Simulation summary

Compound; Space group; System; Method; Remark; Result
H interstitial in amorphous In-Sn-Zn-O (In:Sn:Zn = 4:1:1); -; mean over samples; HSE06 (relaxed in HSE06); "a learned potential made the glass; not checked against measurements; the RPA puts such levels lower in energy"; transition level below conduction band (+1/-1, between each charge's most stable site, counting only the hydride at -1) -1.32 eV
oxygen vacancy in amorphous mixed In–Zn oxide, metal ratio In:Zn = 1:3; -; mean over 11 sites with 1 In + 3 Zn around the O site; HSE06; "a learned potential made the glass; not checked against measurements; the RPA puts such levels lower in energy; leaves out sites that trap nothing; some of its traps are shallow in r2SCAN, and may ionise in a larger cell"; transition level below conduction band (+2/0) -0.52 eV
O interstitial in amorphous In-Ga-Zn-O (In:Ga:Zn = 1:3:6); -; at a site where it rests at charge 0 as a peroxide ion, with O bonded to Zn at 1.92 Å, Zn at 1.95 Å, Zn at 2.24 Å, and O bonded to Zn at 1.98 Å, Zn at 2.10 Å; HSE06; "a learned potential made the glass; not checked against measurements, and a related check on crystals missed; a single hole may be bound too weakly; one site in one model; includes a lasting rearrangement of the glass"; "transition level below conduction band (0/-1) 1.51 eV; transition level below conduction band (-1/-2) 1.36 eV; transition level above valence band (0/-1) 1.36 eV; transition level above valence band (-1/-2) 1.51 eV"
H_i in a-In-Si-O (In:Si = 5:1); -; 155-atom sample no. 3; HSE06; "a learned potential made the glass; not checked against measurements; the RPA puts such levels lower in energy"; "transition level below conduction band (+1/-1, between each charge's most stable site, counting only the hydride at -1) -0.78 eV; transition level below conduction band (+1/-1, between each charge's most stable site) -0.40 eV"
H_i in a-In-Ge-O (In:Ge = 5:1); -; 155-atom sample no. 2; HISS; "a learned potential made the glass; not checked against measurements; corrected for the glass's own relaxation"; "transition level below conduction band (+1/-1, between each charge's most stable site, counting only the hydride at -1) -1.21 eV; transition level below conduction band (+1/-1, between each charge's most stable site) -0.67 eV"
O vacancy filled by one H in amorphous In-Ga-Sn oxide, In:Ga:Sn atomic ratio 1:1:1; -; mean over sites; DD-PBE0; "a learned potential made the glass; not checked against measurements; some of its traps are shallow in r2SCAN, and may ionise in a larger cell; at some sites another trap is over 1 eV lower"; "transition level below conduction band (+1/-1) -0.37 eV; transition level below conduction band (+1/-1, after any downhill hop at each charge) -0.51 eV"
F dopant at the O site of amorphous In-Zn-O with cation ratio In:Zn = 1:5; -; at an O site originally bonded to Zn at 1.96 Å, Zn at 1.99 Å, Zn at 2.01 Å, Zn at 2.09 Å; HSE06; "a learned potential made the glass; not checked against measurements; one site in one model; one of its charges may have a lower form; includes a lasting rearrangement of the glass"; transition level below conduction band (+1/-1) -1.35 eV
H_i in a-In-Si-O (In:Si = 14:1); -; 152-atom sample no. 2; DD-PBE0; "a learned potential made the glass; not checked against measurements"; "transition level below conduction band (+1/-1, between each charge's most stable site, counting only the hydride at -1) -1.02 eV; transition level below conduction band (+1/-1, between each charge's most stable site) -0.52 eV"
H interstitial in amorphous In-Sn-Zn-O (In:Sn:Zn = 1:1:1); -; 150-atom sample no. 4; r2SCAN; "a learned potential made the glass; not checked against measurements; the RPA puts such levels lower in energy; the trap may ionise in a larger cell"; transition level below conduction band (+1/-1, between each charge's most stable site) -1.03 eV
interstitial O in amorphous In-Zn oxide (In:Zn = 2:1); -; at a site where it rests at charge 0 as a peroxide ion, with O bonded to In at 2.16 Å, In at 2.36 Å, In at 2.43 Å, In at 2.57 Å, and O bonded to In at 2.20 Å, In at 2.31 Å; r2SCAN; "a learned potential made the glass; not checked against measurements, and a related check on crystals missed; a single hole may be bound too weakly; one site in one model; includes a lasting rearrangement of the glass; a lower form of another sort isn't counted"; "transition level below conduction band (0/-1) 0.27 eV; transition level above valence band (0/-1) 0.55 eV"
O interstitial in amorphous In-Ga-Zn-O (In:Ga:Zn = 3:1:2); -; at a site where it rests at charge 0 as a peroxide ion, with O bonded to Zn at 1.99 Å, In at 2.29 Å, In at 2.36 Å, and O bonded to In at 2.15 Å, In at 2.48 Å; DD-PBE0; "a learned potential made the glass; not checked against measurements, and a related check on crystals missed; a single hole may be bound too weakly; one site in one model"; "transition level below conduction band (0/-1) 0.92 eV; transition level below conduction band (-1/-2) 1.49 eV; transition level above valence band (0/-1) 2.09 eV; transition level above valence band (-1/-2) 1.52 eV"
F occupying the oxygen site in amorphous 4:1:1 In-Ga-Zn oxide; -; at an O site originally bonded to In at 2.08 Å, In at 2.12 Å, In at 2.13 Å; HISS; "a learned potential made the glass; not checked against measurements; one site in one model; one of its charges may have a lower form; the ion has left its site, so it's more like an interstitial near a neutral vacancy; includes a lasting rearrangement of the glass"; transition level below conduction band (+1/-1) -0.60 eV
trigonal tellurium; P3_121; nitrogen in an interstitial position (N_i); HSE06; "an unsure finite-size correction; a lower state may be missing; spin-orbit coupling matters here, and is left out; this method missed its lab check"; transition level below conduction band (0/-1) 0.33 eV
oxygen vacancy in amorphous mixed Ga–Zn oxide, metal ratio Ga:Zn = 1:1; -; mean over sites; HSE06 (relaxed in HSE06); "a learned potential made the glass; not checked against measurements; the RPA puts such levels lower in energy"; "transition level below conduction band (+2/0) 0.38 eV; transition level below conduction band (+2/0, after any downhill hop at each charge) 0.19 eV"
monoclinic Al7BN8; Cm; tantalum atom occupying a boron lattice site (Ta_B), an ordered alloy; DD-RSH-CAM; "spin-orbit coupling matters here, and is left out; less sure for a partly filled d or f shell; a charge may not be stable; the carriers may be the host's own"; transition level below conduction band (-2/-4) 0.02 eV
self-trapped holes (a peroxide at charge +2) in amorphous In-Ga-Zn oxide (In:Ga:Zn = 5:1:3); -; on atoms within a few Å of an O site at the top of the valence band, originally bonded to Zn at 1.89 Å, In at 2.07 Å, In at 2.24 Å, In at 2.24 Å; r2SCAN; "a learned potential made the glass; not checked against measurements, and a related check on crystals missed; one site in one model; the holes would rather be in the valence band"; "transition level below conduction band (+2/0) 1.06 eV; transition level above valence band (+2/0) -0.20 eV"